DFT results

crystal, symmetry, system, theory, remark, defect formation enthalpy ΔH_f [eV]
tetragonal ZrCuGaGe, P4/nmm, "neutral H interstitial, supercell size: 32 atoms, reference: pure elements", optPBE-vdW, doubtful: it includes the strain energy of another functional's geometry, 0.37
tetragonal K2Sc2As2O, I4/mmm, "neutral As self-interstitial, supercell size: 35 atoms, reference: pure elements", r2SCAN+rVV10, -, 2.10